First-principles data

We ran PBEsol on tetragonal Sn$_{2}$In$_{2}$Ag (space group I4/mmm) and found that its D$_{calc}$ is 7.973 g/cm^3, its average nearest-neighbor distance is 3.115 Å, its cell length a is 3.243 Å, its unit-cell parameter c is 22.78 Å and its mean bond length between the Ag site and its 12 nearest neighbours is 3.100 Å.
We ran PBE on In2GaAs3 (space group P63mc) and found that its D$_{calc}$ is 5.237 g/cm^3, its average nearest-neighbor distance is 2.586 Å, its cell length a is 4.263 Å and its unit-cell parameter c is 21.12 Å.
We ran PBE on tetragonal Ag$_{4}$ScMg$_{3}$ (space group P4/mmm) (P4/mmm order with 50% unlike pairs) and found that its D$_{calc}$ is 5.997 g/cm^3 and its average nearest-neighbor distance is 2.906 Å.
When Zn6Se5Te (space group P3m1) is calculated with PBE, the D$_{calc}$ is 5.158 g/cm^3, the average nearest-neighbor distance is 2.498 Å, the cell length a is 4.102 Å, the unit-cell parameter c is 20.21 Å and the mean bond length between the Zn site and its 4 nearest neighbours is 2.518 Å.